First-principles data

With PET-OMat-S (machine-learned potential), we obtain for a neutral Hf vacancy (11-fold site) in Hf6NiSe2 in P31m (27-atom cell, from the pure elements) a formation energy E_f of 1.25 eV.

Calculations on monoclinic Bi2Sb4S3Te6 in Cm with HSE06+D3 yield a calculated Eg (direct) of 0.696 eV.

Calculations on a neutral Y monovacancy (VY) (next to 5 Al, 6 Y and 4 Zn) in orthorhombic Y3Zn2Al3 intermetallic in Cmcm (periodic cell with 48 atoms) with r2SCAN+D3(BJ)-ATM yield a D(E) averaged from about 0.4 eV below to about 0.4 eV above EF of 0.571 states/eV per atom.

Calculations on a neutral Rh-on-Zn antisite defect (RhZn) in monoclinic Rh2ZnB (rhodium zinc boride) in P21/m (periodic cell with 32 atoms) with r2SCAN+SOC yield a D(E) averaged from about 0.4 eV below to about 0.4 eV above EF of 0.431 states/eV per atom.

Calculations on the (10-11) facet of trigonal Fe4Co intermetallic in P-3m1 (film thickness 8.4 Å) with MACE-MPA-0 (machine-learned potential) yield a surface energy per unit area of 2.25 J m-2.

Calculations on the (110) facet of orthorhombic CaScHf2N4 (calcium scandium hafnium nitride) in Imma (film thickness 6.9 Å) with DFT-HSE06 yield a work function φ of 1.86 eV.

Calculations on a neutral Fe vacancy in MgFeIr2 in Fm-3m (32-atom cell) with AM05 yield a D(E) averaged from about 0.4 eV below to about 0.4 eV above EF of 0.753 states/eV per atom, a DOS spin polarization near EF of 32.68 %, a cell spin magnetic moment of 27.1 μB and a largest local magnetic moment (spin contribution) of 3.044 μB.

Calculations on monoclinic ordered NbPtS3Te0.5Se0.5 in Cm with rVV10 yield a D(E) averaged from about 0.4 eV below to about 0.4 eV above EF of 0.424 states/eV per atom, a G_VRH of 26.46 GPa, a VRH Young's modulus of 66.86 GPa, a maximum phonon frequency at Γ (simulation cell) of 385.6 cm-1, an excess enthalpy over a mechanical mixture of Pm NbPtS3Se and Pm NbPtS3Te of -1.966 meV per atom and a Voigt-Reuss-Hill Poisson ratio ν_VRH of 0.264.

With DFT-HSE06, we obtain for tetragonal Lu2Sc4Al2N (lutetium scandium aluminum nitride) in I4/mmm a D(E) averaged from about 0.4 eV below to about 0.4 eV above EF of 0.690 states/eV per atom and an excess enthalpy over a mechanical mixture of Fm-3m Sc6Al2N and Fm-3m Lu6Al2N of 9.310 meV per atom.

Calculations on monoclinic Cd2Sn4Zn2O7N in Cm (dopant pair: middle) with MACE-MPA-0+D3(BJ) (machine-learned potential) yield a pair interaction energy (negative = attractive) of -0.116 eV.

With DFT-PBEsol, we obtain for a neutral Pd-on-Ni antisite defect (PdNi) in tetragonal Pd9Ni2Te (palladium nickel telluride) in P4/mmm (periodic cell with 24 atoms) a mean outward NN displacement Δr around the defect of 0.030 angstrom and a displacement d_max of the most displaced host atom of 0.050 angstrom.

With OFR2, we obtain for a neutral Ga self-interstitial (Ga_i) in rhombohedral In2GaAl4As7 (indium gallium aluminum arsenide) in R3m (pure-element reservoirs, 42-atom supercell) (remark: doubtful: it includes the strain energy of another functional's geometry) a formation energy E_f of 2.69 eV.

Calculations on a neutral Sn vacancy (10-fold site) in ZrTi6Sn4 in R-3m (33-atom cell) with DFT-r2SCAN yield a D(E) averaged from about 0.4 eV below to about 0.4 eV above EF of 1.024 states/eV per atom.

With PET-OMat-S (machine-learned potential), we obtain for a Ba-on-Cs substitution (BaCs) in rhombohedral CsYbCl3 (cesium ytterbium chloride) in R-3m (1/7 substitution) a substitutional energy of 1.35 eV.

With OFR2, we obtain for ZrTiPd in P4/mmm (remark: doubtful: it includes the strain energy of another functional's geometry) an E_form of -0.44 eV/atom.

With HLE16, we obtain for a neutral Cd monovacancy (VCd) (site 3 of 4) in trigonal ordered Mg0.25Cd0.5Zn0.25O in P3m1 (periodic cell with 48 atoms) (remark: doubtful: the moment doesn't fit the electron count, so bands are partly filled on this k-mesh) a calculated largest energy gap near the Fermi level of 2.030 eV and a calculated HOMO-LUMO energy gap ΔEHL of 0.000 eV.

With DFT-HSE06, we obtain for the (100) surface of CdZnSe2 in Pmn21 (4.1 Å film) an ionization energy of 6.57 eV.

With DFT-HSE06, we obtain for monoclinic Ba5SrS5O in Cm a mass per unit volume of 4.332 g cm⁻³, an average nearest-neighbor distance of 2.926 angstrom, a lattice parameter a of 7.692 angstrom, a b lattice parameter of 13.20 angstrom, a unit-cell parameter c of 7.644 angstrom and a β (conventional cell) of 110.1 deg.

Calculations on the (100) facet of tetragonal LaNiRhSn2 intermetallic in P4/nmm (film thickness 6.6 Å) with DFT-r2SCAN yield a surface energy per unit area of 1.25 J m-2.

With DFT-PBEsol, we obtain for an Al-on-Ge substitution (AlGe) (site 3 of 6) in tetragonal SnGe5 (tin germanide) in P-4m2 (1/20 substitution) a D(E) averaged from about 0.4 eV below to about 0.4 eV above EF of 0.161 states/eV per atom.

With rVV10, we obtain for a F-on-O substitution (FO) in tetragonal molybdenum(VI) tetrachloride oxide in I4 (1/4 substitution) a cell spin magnetic moment of 1 μB and a largest local magnetic moment (spin contribution) of 0.275 μB.

Calculations on rhombohedral Sc8Si3Te4Se in R-3m with HISS yield a D(E) averaged from about 0.4 eV below to about 0.4 eV above EF of 0.257 states/eV per atom.

Calculations on hexagonal IrAl3 intermetallic in P63/mmc with MS-B86bl yield a D(E) averaged from about 0.4 eV below to about 0.4 eV above EF of 0.228 states/eV per atom.

With DFT-r2SCAN, we obtain for a Ba-on-Sr substitution (BaSr) (site 2 of 2) in rhombohedral Sr3BiO6 (strontium bismuth oxide) in R-3 (doped with 16.7% barium) a lattice parameter a of 6.234 angstrom, a unit-cell parameter c of 14.81 angstrom, an average of the 6 shortest interatomic distances from the doping site of 2.821 angstrom and a per-atom volume change ΔV/V0 of 1.118 %.